Calculated properties

Calculations on a threefold-coordinated C atom on a top-layer Si site (three C neighbors, one dangling bond) near the polar 4H-SiC/SiO2 interface in model 4 (0.9 Å into the 4H-SiC from interface 1, the Si face, (0001), of 4H-SiC against SiO2, total charge 0, reaction: C-H + H2O → C-OH + H2) with r2SCAN meta-GGA (remark: one path at one site in one model; the products have a lower arrangement; only H's modes are counted; not checked against measurements) yield a zero-point correction to the forward barrier (with hydrogen) of -0.185 eV, a zero-point correction to the forward barrier (with deuterium) of -0.131 eV, a zero-point correction to the reverse barrier (with hydrogen) of -0.032 eV, a zero-point correction to the reverse barrier (with deuterium) of -0.023 eV, a zero-point correction to the reaction energy (with hydrogen) of -0.153 eV and a zero-point correction to the reaction energy (with deuterium) of -0.108 eV.